Computed values

clean (110)-oriented RuAl surface, surface Ru atom (bonded to 6 Al and 4 Ru, and to Si of the adsorbate; 0.1 Å above the adsorbate-free surface's top heavy atom) beside intact adsorbed SiH3, coverage 1.00 per nm² by RPBE ΔSCF on r²SCAN+rVV10 geometries (remark: its lab check passed, but had no case like this; partly dissociated, with a bond stretched by over 18%; at best metastable, as a reacted form is lower) => Ru 3d5/2 core-level shift with respect to the substrate line 0.13 eV